{"formula": "Ag2Cu3", "sg": "C2/m, No. 12", "xc": "DFT (r2SCAN)", "ΔHf [eV atom⁻¹]": 0.12}
{"formula": "HgMg3SeTe3", "sg": "Amm2, No. 38", "xc": "MACE-MPA-0 (machine-learned potential)", "ΔHf [eV atom⁻¹]": -0.79}
{"formula": "Al7As6P", "sg": "R3m, No. 160", "xc": "PET-OMat-S (machine-learned potential)", "ΔHf [eV atom⁻¹]": -0.50}
{"formula": "Ag2Al2SSe2Te", "sg": "C2, No. 5", "xc": "DFT (LDA)", "remark": "doubtful: it includes the strain energy of another functional's geometry", "ΔHf [eV atom⁻¹]": -0.53}